Calculated properties

Crystal	System	Functional	Remark	Result
gaseous MnO2Cl	name: chlorodioxomanganese	G0W0@ωB97X-D3(BJ)//ωB97X-D3(BJ)	not checked against measurements; a ground state's spin is unsure	vertical ionization energy from occupied level 7 (counted from the HOMO, degenerate levels as one) 13.1 eV; vertical ionization energy from occupied level 8 (counted from the HOMO, degenerate levels as one) 13.1 eV; vertical ionization energy from occupied level 9 (counted from the HOMO, degenerate levels as one) 13.4 eV; vertical ionization energy from occupied level 10 (counted from the HOMO, degenerate levels as one) 13.4 eV; vertical ionization energy from occupied level 11 (counted from the HOMO, degenerate levels as one) 13.8 eV; vertical ionization energy from occupied level 12 (counted from the HOMO, degenerate levels as one) 14.4 eV
gaseous OsOCl4	name: tetrachlorooxoosmium	G0W0@ωB97X-D3(BJ)//ωB97X-D3(BJ)	not checked against measurements	vertical ionization energy from occupied level 7 (counted from the HOMO, degenerate levels as one) 15.1 eV; vertical ionization energy from occupied level 8 (counted from the HOMO, degenerate levels as one) 15.3 eV; vertical ionization energy from occupied level 9 (counted from the HOMO, degenerate levels as one) 15.4 eV; vertical ionization energy from occupied level 10 (counted from the HOMO, degenerate levels as one) 16.8 eV; vertical ionization energy from occupied level 11 (counted from the HOMO, degenerate levels as one) 17.2 eV; vertical ionization energy from occupied level 12 (counted from the HOMO, degenerate levels as one) 25.3 eV
gaseous n-C4F9	name: nonafluorobutyl radical	G0W0@ωB97X-D3(BJ)//ωB97X-D3(BJ)	not checked against measurements	vertical ionization energy from occupied level 7 (counted from the HOMO, degenerate levels as one) 17.0 eV; vertical ionization energy from occupied level 8 (counted from the HOMO, degenerate levels as one) 17.4 eV; vertical ionization energy from occupied level 9 (counted from the HOMO, degenerate levels as one) 17.8 eV; vertical ionization energy from occupied level 10 (counted from the HOMO, degenerate levels as one) 18.0 eV; vertical ionization energy from occupied level 11 (counted from the HOMO, degenerate levels as one) 18.5 eV; vertical ionization energy from occupied level 12 (counted from the HOMO, degenerate levels as one) 19.4 eV
gaseous Ge(CF3)	name: (trifluoromethyl)germanium	G0W0@ωB97X-D3(BJ)//ωB97X-D3(BJ)	not checked against measurements	vertical ionization energy from occupied level 7 (counted from the HOMO, degenerate levels as one) 16.1 eV; vertical ionization energy from occupied level 8 (counted from the HOMO, degenerate levels as one) 16.5 eV; vertical ionization energy from occupied level 9 (counted from the HOMO, degenerate levels as one) 16.5 eV; vertical ionization energy from occupied level 10 (counted from the HOMO, degenerate levels as one) 19.6 eV; vertical ionization energy from occupied level 11 (counted from the HOMO, degenerate levels as one) 19.6 eV; vertical ionization energy from occupied level 12 (counted from the HOMO, degenerate levels as one) 19.8 eV
gaseous Cu(NH2)	name: amidocopper	G0W0@ωB97X-D3(BJ)//ωB97X-D3(BJ)	not checked against measurements	vertical ionization energy from occupied level 7 (counted from the HOMO, degenerate levels as one) 24.8 eV
gaseous GaMe(O2CH)	name: (formato)(methyl)gallium	G0W0@ωB97X-D3(BJ)//ωB97X-D3(BJ)	not checked against measurements	vertical ionization energy from occupied level 7 (counted from the HOMO, degenerate levels as one) 14.3 eV; vertical ionization energy from occupied level 8 (counted from the HOMO, degenerate levels as one) 14.4 eV; vertical ionization energy from occupied level 9 (counted from the HOMO, degenerate levels as one) 15.6 eV; vertical ionization energy from occupied level 10 (counted from the HOMO, degenerate levels as one) 16.4 eV; vertical ionization energy from occupied level 11 (counted from the HOMO, degenerate levels as one) 17.2 eV; vertical ionization energy from occupied level 12 (counted from the HOMO, degenerate levels as one) 20.7 eV
gaseous Y(iPr-fmd)2	name: bis(N,N'-diisopropylformamidinato)yttrium	G0W0@ωB97X-D3(BJ)//ωB97X-D3(BJ)	not checked against measurements	vertical ionization energy from occupied level 7 (counted from the HOMO, degenerate levels as one) 11.6 eV; vertical ionization energy from occupied level 8 (counted from the HOMO, degenerate levels as one) 12.1 eV; vertical ionization energy from occupied level 9 (counted from the HOMO, degenerate levels as one) 12.2 eV; vertical ionization energy from occupied level 10 (counted from the HOMO, degenerate levels as one) 12.4 eV; vertical ionization energy from occupied level 11 (counted from the HOMO, degenerate levels as one) 12.8 eV; vertical ionization energy from occupied level 12 (counted from the HOMO, degenerate levels as one) 13.2 eV
gaseous Mo(NtBu)Br	name: bromo(tert-butylimido)molybdenum	G0W0@ωB97X-D3(BJ)//ωB97X-D3(BJ)	not checked against measurements	vertical ionization energy from occupied level 7 (counted from the HOMO, degenerate levels as one) 10.7 eV; vertical ionization energy from occupied level 8 (counted from the HOMO, degenerate levels as one) 11.1 eV; vertical ionization energy from occupied level 9 (counted from the HOMO, degenerate levels as one) 11.4 eV; vertical ionization energy from occupied level 10 (counted from the HOMO, degenerate levels as one) 12.7 eV; vertical ionization energy from occupied level 11 (counted from the HOMO, degenerate levels as one) 13.2 eV; vertical ionization energy from occupied level 12 (counted from the HOMO, degenerate levels as one) 13.5 eV
gaseous Hf(EtCp)(NMe2)2	name: bis(dimethylamido)(ethylcyclopentadienyl)hafnium	G0W0@ωB97X-D3(BJ)//ωB97X-D3(BJ)	not checked against measurements	vertical ionization energy from occupied level 7 (counted from the HOMO, degenerate levels as one) 12.2 eV; vertical ionization energy from occupied level 8 (counted from the HOMO, degenerate levels as one) 12.6 eV; vertical ionization energy from occupied level 9 (counted from the HOMO, degenerate levels as one) 12.8 eV; vertical ionization energy from occupied level 10 (counted from the HOMO, degenerate levels as one) 13.1 eV; vertical ionization energy from occupied level 11 (counted from the HOMO, degenerate levels as one) 13.5 eV; vertical ionization energy from occupied level 12 (counted from the HOMO, degenerate levels as one) 13.5 eV
gaseous Rh(EtCp)(CO)2	name: dicarbonyl(ethylcyclopentadienyl)rhodium	G0W0@ωB97X-D3(BJ)//ωB97X-D3(BJ)	not checked against measurements	vertical ionization energy from occupied level 7 (counted from the HOMO, degenerate levels as one) 12.5 eV; vertical ionization energy from occupied level 8 (counted from the HOMO, degenerate levels as one) 12.8 eV; vertical ionization energy from occupied level 9 (counted from the HOMO, degenerate levels as one) 13.4 eV; vertical ionization energy from occupied level 10 (counted from the HOMO, degenerate levels as one) 13.8 eV; vertical ionization energy from occupied level 11 (counted from the HOMO, degenerate levels as one) 14.3 eV; vertical ionization energy from occupied level 12 (counted from the HOMO, degenerate levels as one) 14.8 eV
gaseous GeF2Br	name: bromodifluorogermyl radical	G0W0@ωB97X-D3(BJ)//ωB97X-D3(BJ)	not checked against measurements	vertical ionization energy from occupied level 7 (counted from the HOMO, degenerate levels as one) 15.4 eV; vertical ionization energy from occupied level 8 (counted from the HOMO, degenerate levels as one) 15.9 eV; vertical ionization energy from occupied level 9 (counted from the HOMO, degenerate levels as one) 16.1 eV; vertical ionization energy from occupied level 10 (counted from the HOMO, degenerate levels as one) 16.1 eV; vertical ionization energy from occupied level 11 (counted from the HOMO, degenerate levels as one) 16.4 eV; vertical ionization energy from occupied level 12 (counted from the HOMO, degenerate levels as one) 16.9 eV
gaseous InCl(NEtMe)	name: chloro(ethylmethylamido)indium	G0W0@ωB97X-D3(BJ)//ωB97X-D3(BJ)	not checked against measurements	vertical ionization energy from occupied level 7 (counted from the HOMO, degenerate levels as one) 11.1 eV; vertical ionization energy from occupied level 8 (counted from the HOMO, degenerate levels as one) 12.6 eV; vertical ionization energy from occupied level 9 (counted from the HOMO, degenerate levels as one) 13.1 eV; vertical ionization energy from occupied level 10 (counted from the HOMO, degenerate levels as one) 13.3 eV; vertical ionization energy from occupied level 11 (counted from the HOMO, degenerate levels as one) 13.4 eV; vertical ionization energy from occupied level 12 (counted from the HOMO, degenerate levels as one) 13.9 eV